Simulation summary

gaseous W(PF3)4, name: tetrakis(trifluorophosphine)tungsten
functional: ωB97X-D3(BJ)
stockholder (Hirshfeld) charge on W: 0.03 e
least positive Hirshfeld charge on one trifluorophosphine ligand: -0.06 e
most positive Hirshfeld charge on one trifluorophosphine ligand: 0.05 e